First-principles data

formula	symmetry	method	formation energy [eV atom⁻¹]
Rb2La2ZnTe5	No. 12	r2SCAN+rVV10	-1.49